{"formula": "Mo(110) with its terrace covered by 5.4 Cl per nm²", "case": "etch step *MoCl3 + *Cl → MoCl4(g) (the Mo is an adatom, and takes Cl from the terrace), 1.12 nm² slab cell", "xc": "rev-vdW-DF2//r2SCAN+rVV10", "remark": "not checked against measurements; the open-shell product is less sure", "reaction energy including product desorption [eV]": 4.61, "energy to desorb the gaseous product from its lowest-energy adsorbed form found [eV]": 5.21}
{"formula": "monoclinic zirconia", "case": "point defect Oᵢ, charge -2, atom: Zr with 8 O at 2.06 to 2.39 Å, 2.1 Å from the defect", "xc": "r2SCAN ΔSCF", "remark": "such values missed their lab check, which had only other elements", "Zr 3d binding energy shift with respect to the pristine bulk [eV]": -0.60, "initial-state contribution to the Zr 3d core-level shift relative to the perfect crystal [eV]": -0.51, "final-state contribution to the Zr 3d core-level shift relative to the perfect crystal [eV]": -0.09}
{"formula": "bare Ru(0001) slab", "case": "Cl atom (in Cl3Hf; bonded to Hf) of the adsorbed product of the step HfCl4 → HfCl3* + Cl*, surface coverage 0.99 nm⁻²", "xc": "r2SCAN on r2SCAN+rVV10 geometries", "remark": "the product may have lower forms", "Bader effective charge of chlorine in the ground state [e]": -0.63, "Bader charge of Cl with the core hole (hole charge included) [e]": 0.03, "core-hole-induced increase in the adsorbate's Bader electron count (overestimates CT)": 0.71}
{"formula": "non-crystalline InGaZnO₄ formed by cooling at 3 kelvin per picosecond", "case": "O atom (neighbours Ga at 1.88 Å (which has 4 O), Ga at 1.88 Å (5 O), In at 2.07 Å (5 O); 3.93 Å from the defect) at an O vacancy (charge 0; the missing O was bonded to 2 In, 1 Ga and 1 Zn; nearest metals Zn at 1.5 Å, In at 1.9 Å, Ga at 2.1 Å, In at 3.0 Å and Ga at 3.6 Å)", "xc": "LAK ΔSCF on r2SCAN geometries", "remark": "not checked against measurements; a learned potential made the glass; includes a lasting rearrangement of the glass", "O 1s core-level shift (CLS) from the mean O binding energy in the pristine film [eV]": 0.26}
{"formula": "F⁻ + Ta(OH) dissociation channel of isolated TaF(OH)⁻", "xc": "ωB97M-V//ωB97X-D3(BJ)", "remark": "not checked against measurements; a ground state's spin is unsure", "ΔE_diss(0 K) [eV]": 4.34}
{"formula": "clean (001) surface of monoclinic HfO₂", "case": "ordered monolayer of the alcohol C18H38O (R-OH → RO* + H*, R = octadecyl, H* on a surface anion), 1-molecule cell, 3.79 molecules/nm²", "xc": "rev-vdW-DF2", "tail gauche bond count [per cell]": 0, "average number of bonds anchoring the adsorbate to the surface [per molecule]": 2, "average length of the bonds between the molecule's oxygen and surface hafnium [Å]": 2.16}
{"formula": "OAc⁻ + Pd DEA channel of gaseous Pd(OAc)", "xc": "CCSD(T)//ωB97X-D3(BJ)", "remark": "not checked against measurements", "thermochemical threshold at 0 K [eV]": -0.23}
{"formula": "beta-silicon nitride", "sg": "P6₃/m", "case": "point defect C_Si, charge 0, Cs symmetry, local vibrational mode: the 3rd highest of 3, in a phonon gap", "xc": "RPBE at r2SCAN's lattice", "remark": "its lab check passed, but had no case like this; may lie within the host's longitudinal optical band", "harmonic wavenumber [cm⁻¹]": 779}
{"formula": "Ir 2-mer on clean Si(100) reconstructed p(2×2) with buckled dimers", "case": "putative global minimum, including any reaction with the surface", "xc": "PBEsol", "remark": "the same calculation in r2SCAN+rVV10 missed its lab check; an atom lies within the surface; may include a change of the surface itself; it reacts with the surface, and a lower structure may well be missing", "energy per atom to break the cluster up completely into isolated adatoms on the surface [eV]": 0.56}
{"formula": "In-Ga-Zn oxide (amorphous, 3:1:2 metal atomic ratio)", "case": "Zn atom (bonded to 5 O; 3.35 Å from the defect) at interstitial H (charge -1; as H on metal; nearest metals Zn at 1.7 Å, In at 1.9 Å, In at 2.8 Å, Zn at 3.0 Å and Zn at 3.2 Å)", "xc": "r²SCAN", "remark": "not checked against measurements; a learned potential made the glass; usually not the lowest form at this charge; includes a lasting rearrangement of the glass; without the cell's charged background, about 0.2 eV higher per unit of positive charge; with the core hole its sign may differ", "Zn 1s binding energy shift in the initial-state approximation, relative to the Zn mean in the pristine film [eV]": -0.43, "initial-state contribution to the Zn 1s binding energy shift, referenced to the same atom with no defect present [eV]": 0.02}
{"formula": "fluorine-passivated α-Al₂O₃(0001) with 15.3 fluorine atoms per nm²", "case": "reaction AlCl* + 2 F* → Al vacancy + AlF2Cl(g) at a top Al atom (originally bonded to 3 O and 3 F), 1.37 nm² slab cell", "xc": "r2SCAN+rVV10", "remark": "not checked against measurements", "etch product desorption energy [eV]": 3.92}
{"formula": "the intermediate in the aqueous cleavage of the Si-O bond of Si(OH)3-OSi(OH)3 (a cluster model of SiO2) by HCl", "case": "3 further explicit waters, etchant at 1 mol/L, its parts already together, associative path; at this point: adduct", "xc": "ωB97M-V/SMD//B3LYP-D4", "Wiberg bond index of the Si–O bond to the leaving group": 0.43, "intrinsic atomic orbital partial charge on the central silicon atom [e]": 1.79, "q_IAO(leaving O) [e]": -0.87, "Wiberg bond index (WBI) for the new Si-Cl bond": 0.53}
{"formula": "Cl + Sr system (two neutral atoms in free space)", "case": "lowest unrestricted SCF solution located", "xc": "scalar-relativistic r2SCAN", "⟨S**2⟩ at r = 1.1 Å": 3.75, "⟨S**2⟩ at r = 1.2 Å": 0.78, "⟨S**2⟩ at r = 1.3 Å": 0.76, "⟨S**2⟩ at r = 1.4 Å": 0.76, "⟨S**2⟩ at r = 1.5 Å": 0.75, "⟨S**2⟩ at r = 1.6 Å": 0.75}
{"formula": "gas-phase abstraction Si(CH3)3(N(CH3)2) + OH → Si(CH3)3(N(CH2)(CH3)) + H2O", "xc": "ωB97X-D3(BJ)", "length of the reacting C–H bond in the first reactant [Å]": 1.10, "Mayer bond order of the reacting C-H bond in the first reactant": 0.96, "C Hirshfeld charge (reaction site, first reactant) [e]": -0.07}
{"formula": "In-Ga-Zn oxide (amorphous, 1:4:1 metal atomic ratio)", "case": "Ga atom (neighbours O at 1.79, 1.81 and 1.83 Å; nearest metal Ga at 2.92 Å; 1.91 Å from the defect) at an O vacancy (charge +1; the missing O was bonded to 2 Ga and 1 Zn; nearest metals Ga at 1.8 Å, Ga at 1.9 Å, Zn at 2.2 Å, Zn at 3.6 Å and Zn at 3.7 Å)", "xc": "LAK on r2SCAN geometries", "remark": "a learned potential made the glass; this form is never the stable one in HSE06", "s-projected atomic spin population (PAW sphere) [electrons]": 0.027, "p-orbital spin population in the atom's PAW sphere [electrons]": 0.049, "d contribution to the atomic spin moment inside the PAW sphere [electrons]": 0.011}
{"formula": "wz-AlN with a cation-site B concentration of 16.7%", "case": "uniform switching path through layered-hexagonal, (0001) film, ε_biax = +1%, one quasirandom Al₄₀B₈N₄₈ cell", "xc": "HSE06 on r2SCAN+rVV10 geometries", "remark": "not checked against measurements", "polarisation switching barrier [meV per formula unit]": 324.5}
{"formula": "bare wz-ZnO(10-10) surface", "case": "reaction WF6 → WF5* + F* (dissociative adsorption), in-plane supercell area 1.34 nm²", "xc": "RPBE//r2SCAN+rVV10", "remark": "r2SCAN+rVV10 missed its lab check on barriers", "ΔE‡ (from the adsorbed state) [eV]": 0.03, "ΔE‡ measured from the infinitely separated reactants [eV]": -0.42, "reverse activation barrier E_a(rev) [eV]": 0.30}
{"formula": "AgCa₂Si₃", "sg": "Fmmm", "case": "r²SCAN geometry, a < b < c setting", "xc": "r²SCAN", "specific Sharvin conductance, (001) plane [×10¹⁵ S/m²]": 0.104, "specific Sharvin conductance, (100) plane [×10¹⁵ S/m²]": 0.146, "specific Sharvin conductance, (010) plane [×10¹⁵ S/m²]": 0.0866, "specific Sharvin conductance, (110) plane [×10¹⁵ S/m²]": 0.117, "specific Sharvin conductance, (101) plane [×10¹⁵ S/m²]": 0.133, "specific Sharvin conductance, (011) plane [×10¹⁵ S/m²]": 0.0945}
{"formula": "gaseous ZrH2F2", "case": "name: difluorodihydridozirconium", "xc": "ωB97X-D3(BJ)", "q_Hirshfeld(Zr) [e]": 0.86, "Hirshfeld net atomic charge on each hydrogen [e]": -0.18, "Hirshfeld net atomic charge on each fluorine [e]": -0.26}
{"formula": "dissociation of cyclic CH(SiH₂)CHCHCHCH* into (Cp)* + SiH₂* on Si-terminated CoSi₂(111)", "xc": "optB88-vdW//rev-vdW-DF2", "remark": "not checked against measurements", "ΔE of reaction with adsorbates at infinite separation [eV]": -0.15}
{"formula": "pyrrole adsorbed on a free monolayer of MoS2", "case": "non-dissociative adsorption, θ = 0.72 nm⁻²", "xc": "rev-vdW-DF2//r2SCAN+rVV10", "remark": "not checked against measurements", "adsorption energy, defined as E(adsorbate/surface) − E(surface) − E(free adsorbate) [eV]": -0.46}
{"formula": "Ti(NH₂)I₃* → TiI₃* + NH₂* on N/Ti-terminated TiN(100)", "xc": "rev-vdW-DF2", "transition-state Ti–N bond length for the bond being broken [Å]": 4.12, "modulus of the imaginary harmonic frequency of the transition structure on a rigid slab [cm⁻¹]": 78, "net Bader charge of the adsorbate at the transition state [e]": -0.82, "change in forward activation energy on including zero-point energy [eV]": -0.05}
{"formula": "an isolated pair of neutral Sc and Nb atoms", "case": "lowest electronic state found, relative to the separate atoms", "xc": "scalar-relativistic r2SCAN", "remark": "not checked against measurements", "two-body interaction energy at 1.2 Å separation [eV]": 45.58, "two-body interaction energy at 1.3 Å separation [eV]": 27.59, "two-body interaction energy at 1.4 Å separation [eV]": 15.92, "two-body interaction energy at 1.5 Å separation [eV]": 8.435, "two-body interaction energy at 1.6 Å separation [eV]": 3.800, "two-body interaction energy at 1.8 Å separation [eV]": -0.315}
{"formula": "gas-phase reaction WCl5 + SiF(OH)(OSiH3)2 → W(OSiF(OSiH3)2)Cl4 + HCl", "case": "second reactant: a molecular model of a silanol beside a fluoride; surface modeled: silica", "xc": "PBE0-D3(BJ)//ωB97X-D3(BJ)", "remark": "not checked against measurements; strong spin-orbit coupling is left out", "heat of reaction ΔH at 298 K [kJ/mol]": -39.2}
{"formula": "(0001) LaF₃", "case": "ligand transfer F* + SiHCl(CH3)2 → Cl* + SiHF(CH3)2, which hands Cl to a top La atom (originally bonded to 9 F), 1.33 nm² slab cell", "xc": "r2SCAN+rVV10", "product-state length of the new Cl-La bond [Å]": 2.96}
{"formula": "aqueous Si–N cleavage of the Si(NH₂)₂(OH)-NHSiH₃ cluster model of SiN_x with water as the reactant and NH₃ as the promoter", "case": "3 additional explicit water molecules, 1 M etchant, associative mechanism", "xc": "LC-ωPBE-D3(BJ)/SMD//B3LYP-D4", "remark": "this method missed its lab check; in ωB97M-V/SMD it lies below a neighboring minimum, so is no barrier from that side", "ΔG(separated reactants → TS2) at 25 °C (H transfer) [kJ/mol]": 44.3, "Gibbs free energy of the fourth transition state (H transfer) relative to the separated reactants at 25 °C [kJ/mol]": 29.6}
{"formula": "SiI4 adsorbed on Si-terminated NiSi2(111)", "xc": "r2SCAN+rVV10//rev-vdW-DF2", "remark": "the same calculation in rev-vdW-DF2 missed its lab check on binding energies; an adsorbate has partly split", "Gibbs adsorption energy within the harmonic approximation at 200 °C and 10 Pa [eV]": 0.49, "Gibbs adsorption energy within the harmonic approximation at 300 °C and 10 Pa [eV]": 0.74, "Gibbs adsorption energy within the harmonic approximation at 400 °C and 10 Pa [eV]": 0.98}
{"formula": "In-Ga-Zn oxide (amorphous, 2:2:1 metal atomic ratio)", "case": "O atom (bonded to 1 In and 2 Ga; 3.84 Å from the defect) at interstitial H (charge -1; as H on metal; nearest metals In at 1.8 Å, In at 2.0 Å, Ga at 2.8 Å, In at 3.1 Å and Zn at 3.2 Å)", "xc": "LAK on r2SCAN geometries", "remark": "such values missed their lab check; a learned potential made the glass; usually not the lowest form at this charge", "¹⁷O NMR quadrupolar coupling parameter C_Q [MHz]": 4.64}
{"formula": "hafnium nitride (HfN)", "sg": "Fm-3m", "case": "N lattice sites left vacant at random, 12% of N sites, equivalent to 5.8 per 100 total lattice sites, no thermal vibrations, isotropic average", "xc": "LDA + Kubo-Greenwood on PBEsol geometries", "remark": "not checked against measurements", "ρ_res [uOhm cm]": 66.8, "residual electrical resistivity normalized by defect concentration [μΩ cm per % of sites]": 12}
{"formula": "HCOO(a) → CO₂(a) + H(a) on the Cu(111) facet", "xc": "harmonic transition-state theory on rev-vdW-DF2", "remark": "this method missed its lab check on barriers", "log10 of the forward rate constant in s⁻¹ at 200 °C": 3.5, "log10 of the forward rate constant in s⁻¹ at 300 °C": 5.3, "log10 of the forward rate constant in s⁻¹ at 400 °C": 6.6, "log10(k_rev/s⁻¹) at 300 °C, per site at unit coverages": 4.7}
{"formula": "the gas-phase ion-pair formation e⁻ + SeMe(SiH3) → Se(SiH3)⁻ + CH3⁺ + e⁻", "xc": "PBE0-D3(BJ)//ωB97X-D3(BJ)", "remark": "not checked against measurements", "thermochemical threshold at 0 K [eV]": 10.01}
{"formula": "Ti(C₂H₅)Br₃* decomposition to TiBr₃* + C₂H₅* on an Al-terminated γ-TiAl(110) slab", "xc": "RPBE//rev-vdW-DF2", "activation energy from the adsorbed reactant [eV]": 0.63}